{"compound": "Ag2SeO4", "space_group": "Fddd", "method": "DFT (PBEsol)", "computed band gap [eV]": 0.3}
{"compound": "Ag2TlBiCl6", "space_group": "R3", "system": "+3% biaxial strain in the (0001) plane", "method": "r2SCAN meta-GGA", "volume [Å³/atom]": 29}
{"compound": "ZnAlAsS", "space_group": "R3m", "method": "WC", "lowest optical phonon at the zone centre (negative if imaginary) [cm⁻¹]": 66.52}
{"compound": "GeSb2Se4", "space_group": "R-3m", "system": "at 1 GPa", "method": "rVV10", "lowest optical phonon at the zone centre (negative if imaginary) [cm⁻¹]": 18.35}
{"compound": "CoNi3Cu2", "space_group": "P3m1", "method": "r2SCAN meta-GGA", "lowest optical phonon at the zone centre (negative if imaginary) [cm⁻¹]": 67.95}
{"compound": "InGa2AlSb2As2", "space_group": "Cm", "system": "-3% uniaxial strain along [001]", "method": "DFT (PBEsol)", "lowest optical phonon at the zone centre (negative if imaginary) [cm⁻¹]": 43.12}
{"compound": "xenotime YPO4", "method": "DFT (PBEsol)", "elastic constant C44 [GPa]": 74.15, "Poisson's ratio (Hill average)": 0.310, "longitudinal speed of sound in a polycrystal [km/s]": 7.353, "transverse speed of sound in a polycrystal [km/s]": 3.860, "elastic Debye temperature [K]": 563.6}
{"compound": "CaMg5P4", "space_group": "P-3m1", "system": "+0.8% biaxial strain in the (0001) plane", "method": "r2SCAN meta-GGA", "computed band gap [eV]": 1.6}
{"compound": "AlSc3Ru2", "space_group": "P4/mmm", "method": "WC", "volume [Å³/atom]": 17}
{"compound": "Ca2MgNP", "space_group": "P4/mmm", "method": "vdW-DF", "formation energy [eV/atom]": -1.2}
{"compound": "Ti3MoIr2", "space_group": "Cmmm", "system": "+0.5% biaxial strain in the (001) plane", "method": "DFT (PBEsol)", "computed band gap [eV]": 0.0}
{"compound": "CaBi", "space_group": "P63/mmc", "system": "+0.8% biaxial strain in the (0001) plane", "method": "DFT-LDA", "computed band gap [eV]": 0.0}
{"compound": "Li4NCl", "space_group": "R-3m", "system": "+1% biaxial strain in the (0001) plane", "method": "DFT (PBEsol)", "strain normal to the (0001) plane [%]": -0.419}
{"compound": "In3P2As", "space_group": "P3m1", "method": "HSE12", "computed band gap [eV]": 1.3}
{"compound": "LiFeF6", "space_group": "R-3", "system": "+1.8% shear strain between [0001] and [11-20]", "method": "PBEsol0", "remark": "without LO-TO splitting", "highest zone-center phonon frequency [cm-1]": 705}
{"compound": "RuLiZn2", "space_group": "P4/mmm", "method": "MACE-MPA-0 (machine-learned potential)", "formation energy [eV/atom]": -0.2}
{"compound": "Ag3TaS3Se", "space_group": "R3m", "method": "DFT-LDA", "hole mass (harmonic mean over directions) [m_e]": 0.642}
{"compound": "LuScTe2BrCl", "space_group": "Pmm2", "system": "-3% biaxial strain in the (001) plane", "method": "r2SCAN+D3(BJ)", "remark": "without LO-TO splitting", "highest zone-center phonon frequency [cm-1]": 289}
{"compound": "Y4SbS3", "space_group": "Cmmm", "method": "rSCAN", "formation energy [eV/atom]": -2.0}
{"compound": "MgBe2SeS2", "space_group": "Cc", "system": "+2.4% uniaxial strain along [001]", "method": "PBE0-1/3+SOC", "computed band gap [eV]": 5.1}
{"compound": "ZrPt2Se5Te", "space_group": "Cm", "method": "rVV10", "formation energy [eV/atom]": -0.6}
{"compound": "HfNb2V3N6", "space_group": "P312", "method": "MACE-MPA-0 (machine-learned potential)", "shear modulus (Hill average) [GPa]": 107.4, "Young's modulus (Hill average) [GPa]": 285.2, "elastic constant C11 [GPa]": 410.2, "elastic constant C12 [GPa]": 178.7, "elastic constant C13 [GPa]": 210.6, "elastic constant C33 [GPa]": 471.3}
{"compound": "Sc4RhPd3", "space_group": "P4/mmm", "method": "MACE-MPA-0 (machine-learned potential)", "lowest optical phonon at the zone centre (negative if imaginary) [cm⁻¹]": 58.22}
{"compound": "Ge3S5Se", "space_group": "Cm", "method": "r2SCAN+D3(BJ)", "density [g/cm³]": 4.158, "mean distance to the nearest neighbour [Å]": 2.410, "lattice constant a [Å]": 13.29, "lattice constant b [Å]": 3.442, "lattice constant c [Å]": 8.408, "β of the conventional cell [°]": 108.4}